DFT results

| formula | space group | method | carbon 2p occupation number per atom | barycentre of the filled part of the C 2p band referenced to the valence band edge E_v [eV] | hydrogen 1s occupation number per atom | barycentre of the filled part of the H 1s band referenced to the valence band edge E_v [eV] | oxygen 2p occupation number per atom | barycentre of the filled part of the O 2p band referenced to the valence band edge E_v [eV] |
|---|---|---|---|---|---|---|---|---|
| triclinic C11H13NO3S | P-1 | r2SCAN+rVV10 | 2.9 | -4.06 | 0.7 | -4.32 | 4.7 | -2.91 |